Computed values

formula  symmetry  system  functional  remark  result
Si$_{2}$GeN$_{4}$  P1, triclinic  neutral v$_{\mathrm{N}}$ center (site 6 of 16), 28-atom cell, from the pure elements  r2SCAN  doubtful  formation energy 6.04 eV
ordered Ge$_{0.25}$Si$_{0.75}$  Amm2, orthorhombic  As$_{\mathrm{Ge}}$ center, under +0.75% of biaxial strain in the (11-20) plane, 1 in 8  PBEsol  -  substitution energy 0.35 eV